DFT results

Crystal; Case; Functional; Remark; Isotropic HFCC for lanthanum-139 [MHz]; b(¹³⁹La) (A∥ = a_iso + 2b) [MHz]
hexagonal lanthanum oxide; tin on the lanthanum site (Sn(La)), charge 0, spin 1/2, about C3v symmetry, nucleus: La with 7 O at 2.35 to 2.78 Å, 6.43 Å from the atom with the most spin; PBEsol on HSE06 geometries; "this charge is never the stable one; the isotropic part lacks core polarization"; 10.2; 0.27